formula & case & theory & nearest-neighbour distance dNN of Be (neighbour: Te), charge 0 [Å] & off-center distance of the Be dopant, charge state 0 [Å] \\
\hline
rhombohedral germanium monotelluride & Be-on-Ge substitution & r2SCAN+rVV10 & 2.39 & 0.98 \\